formula	space group	case	functional	remark	ΔE$_{sub}$ [eV]
tetragonal Pd$_{5}$ZnBi intermetallic	P4/mmm	P atom occupying a Bi lattice site (P$_\text{Bi}$), 1 in every 4 substituted	PET-MAD-S 1.6 (machine-learned potential)	-	-0.39
hexagonal niobium selenide (NbSe$_{2}$)	P6$_{3}$/mmc	Al atom occupying a Nb lattice site (Al$_\text{Nb}$) (site 1 of 2), 1 in every 12 substituted	PET-MAD-S 1.6 (machine-learned potential)	doubtful: it includes the strain energy of another functional's geometry	1.11
monoclinic Ge1 Si2 Sn3	Cm	In atom occupying a Sn lattice site (In$_\text{Sn}$) (site 2 of 6), 1 in every 18 substituted	GAM	doubtful: it includes the strain energy of another functional's geometry	0.55
monoclinic S2 Sb1	C2/m	Bi atom occupying a Sb lattice site (Bi$_\text{Sb}$) (site 2 of 2), 1 in every 12 substituted	GAM	doubtful: it includes the strain energy of another functional's geometry	-0.17
monoclinic Al1 In3 P2 Sb2	Pm	Sn atom occupying a P lattice site (Sn$_\text{P}$) (next to 1 Al and 3 In), 1 in every 8 substituted	DFT-HSE06	-	1.71
orthorhombic ordered Ga$_{0.625}$Al$_{0.375}$Sb	Cmm2	Se atom occupying a Sb lattice site (Se$_\text{Sb}$) (next to 3 Al and 1 Ga), 1 in every 16 substituted	DFT-PBEsol	-	-0.23
hexagonal N2 Si1 Sn1 Ti4	P$\bar{6}$m2	C atom occupying a N lattice site (C$_\text{N}$), 1 in every 8 substituted	DFT-PBEsol	-	1.56
sodalite-type Ca$_{4}$Al$_{6}$O$_{13}$	-	Ag atom occupying a Ca lattice site (Ag$_\text{Ca}$), 1 in every 8 substituted	PET-OMat-S (machine-learned potential)	-	6.19
TaW7	P-4m2	Ti substituting for Ta, 1 in 4	r2SCAN+SOC	doubtful: it includes the strain energy of another functional's geometry	0.07
hexagonal NbAuAl intermetallic	P$\bar{6}$m2	Ga atom occupying an Al lattice site (Ga$_\text{Al}$), 1 in every 12 substituted	DFT-HSE06	doubtful: it includes the strain energy of another functional's geometry	0.17
triclinic Ge1 K1 S5 Ta1	P$\bar{1}$	Mo atom occupying a Ta lattice site (Mo$_\text{Ta}$), 1 in every 6 substituted	DFT-r2SCAN	-	2.30
tetragonal Ge1 Mg2 O4	I4$_{1}$/amd	Ni atom occupying a Mg lattice site (Ni$_\text{Mg}$), 1 in every 8 substituted	DFT-PBEsol	-	4.36
hexagonal hafnium tantalum niobium nitride (HfTa$_{2}$Nb$_{3}$N$_{6}$)	P$\bar{6}$m2	S atom occupying a N lattice site (S$_\text{N}$) (next to 6 Nb), 1 in every 24 substituted	BEEF-vdW	doubtful: it includes the strain energy of another functional's geometry	2.88
monoclinic Ba1 O8 P2 Si1	C2/m	Br atom occupying an O lattice site (Br$_\text{O}$) (4-fold site), 1 in every 24 substituted	vdW-DF-cx	doubtful: it includes the strain energy of another functional's geometry	4.81
hexagonal Co6 Ge2 Si1	P$\bar{6}$2m	As atom occupying a Ge lattice site (As$_\text{Ge}$), 1 in every 6 substituted	DFT-r2SCAN	-	0.14
A15 V$_{3}$Al	-	Ir atom occupying an Al lattice site (Ir$_\text{Al}$), 1 in every 8 substituted	DFT-r2SCAN	doubtful	-1.74
tetragonal Zr$_{2}$InSn intermetallic	P4/mmm	Tl atom occupying an In lattice site (Tl$_\text{In}$), 1 in every 8 substituted	PET-OMat-S (machine-learned potential)	-	0.52
monoclinic ScMn$_{4}$Al$_{8}$ intermetallic	C2/m	Zn atom occupying an Al lattice site (Zn$_\text{Al}$) (12-fold site), 1 in every 16 substituted	DFT-PBEsol	-	0.59
Sc8Ru2Al	Cm	Zr substituting for Sc (5-fold site), 1 in 24	OFR2	doubtful: it includes the strain energy of another functional's geometry	0.46
tetragonal Cu1 O7 Si2 Sr2	P$\bar{4}$2$_{1}$m	Bi atom occupying a Cu lattice site (Bi$_\text{Cu}$), 1 in every 4 substituted	DFT-HSE06	doubtful: it includes the strain energy of another functional's geometry	1.33
monoclinic lanthanum tin oxide (La$_{3}$SnO$_{3}$)	C2/m	Bi atom occupying a Sn lattice site (Bi$_\text{Sn}$), 1 in every 4 substituted	DFT-HSE06	-	-0.99
ScHfPt4In2	P-6m2	Ti substituting for Hf, 1 in 4	r2SCAN-L	doubtful: it includes the strain energy of another functional's geometry	0.92
ordered Sn$_{0.5}$Ge$_{0.5}$Te	-	Sb atom occupying a Te lattice site (Sb$_\text{Te}$) (5-fold site) in a sheet, 1 in every 18 substituted	DFT-r2SCAN	-	0.99
monoclinic indium gallium aluminum phosphide (InGa$_{4}$AlP$_{6}$)	C2	Sn atom occupying an In lattice site (Sn$_\text{In}$), 1 in every 4 substituted	DFT-PBEsol	doubtful	1.14